When Zr3InC2 (P63/mmc) is calculated with r²SCAN, the perceptual lightness L* is 75, the CIE a* is -1, the CIELAB b* (+ yellow, − blue) is 4 and the CIELAB chroma is 4.
When HfRuSi (Ima2) is calculated with r²SCAN, the mean Bader basin volume V<sub>Bader</sub> of Hf is 12.8 Å³, the mean Bader basin volume V<sub>Bader</sub> of Ru is 18.2 Å³ and the mean Bader basin volume V<sub>Bader</sub> of Si is 15.4 Å³.